Simulation summary

LAK on r2SCAN geometries predicts that InAlP$_{2}$:Be (P-4m2, [Be] = 6.8×10²⁰ cm⁻³, 6.25% of Al sites) (ordered alloy, periodic array of neutral dopants, at the undoped r2SCAN lattice, no spin-orbit coupling) (remark: the same calculation in HSE06 missed its lab check) has an optical effective mass of the valence-band holes of 0.717 mₑ and a bare free-carrier plasmon energy of 1.14 eV.

LAK on r2SCAN+rVV10 geometries predicts that WSe$_{2}$ (2H polytype, P63/mmc) containing 6.7×10²⁰ V atoms per cm³ on 4.17% of its W lattice sites (bulk layered crystal, periodic array of neutral dopants, at the undoped r2SCAN+rVV10 lattice, no spin-orbit coupling) (remark: the same calculation in HSE06 missed its lab check; the sampled k-points may miss some valleys) has an optical effective mass of the valence-band holes of 0.897 mₑ and a bare free-carrier plasmon energy of 1.02 eV.

TASK on r2SCAN geometries predicts that InAlP$_{2}$:Cd (P-4m2, [Cd] = 3.4×10²⁰ cm⁻³, 3.12% of Al sites) (ordered alloy, periodic array of neutral dopants, at the undoped r2SCAN lattice, no spin-orbit coupling) (remark: the same calculation in HSE06 missed its lab check) has an optical effective mass of the valence-band holes of 0.615 mₑ and a bare free-carrier plasmon energy of 0.873 eV.

TASK on r2SCAN geometries gives GaAlAs2 (P-4m2) with Be on 6.25% of the Ga sites (6.8×10²⁰ cm⁻³) (ordered alloy, periodic array of neutral dopants, at the undoped r2SCAN lattice, no spin-orbit coupling) (remark: the same calculation in HSE06 missed its lab check) an optical effective mass of the valence-band holes of 0.484 mₑ and a bare free-carrier plasmon energy of 1.40 eV.